First-principles data

[r²SCAN+rVV10] Bi8Se9 (space group #166), zinc dissolved at low concentration (remark: it replaces Bi; with a chemical potential of 0.0 eV for the replaced atom): solution energy E_sol (elemental solute reference) = -0.42 eV
[r2SCAN meta-GGA] Ti6Sn2O (space group P-3m1), dilute Al solute (remark: it replaces Sn; with a chemical potential of -1.06 eV for the replaced atom): solution energy E_sol (elemental solute reference) = -0.93 eV
[r2SCAN meta-GGA] Mo, gallium dissolved at low concentration (remark: it replaces Mo): solution energy E_sol (elemental solute reference) = -0.19 eV, dissolution energy at saturation = 0.56 eV, ΔV = -1.4 Å³ per solute atom, strongest solute–vacancy binding energy among neighboring sites = 0.20 eV
[r2SCAN meta-GGA] A15 Mo3Ge, nickel dissolved at low concentration (remark: it replaces Ge; with a chemical potential of -0.62 eV for the replaced atom): solution energy E_sol (elemental solute reference) = -0.11 eV